Calculated properties

tungsten disulfide, sulfur recoil atom, 2H polytype, bonded to 3 W, 150-atom supercell at 0 K, r2SCAN+rVV10 lattice, recoil along [0.7 0.3 -1 0.48], 31° off a bond direction, passing 0.8 Å from the S atom 4.4 Å ahead by r2SCAN molecular dynamics (remark: not checked against measurements) → stored energy of the relaxed damage for a recoil energy of 56.3 eV 6.50 eV, stored energy of the relaxed damage for a recoil energy of 61.6 eV 7.16 eV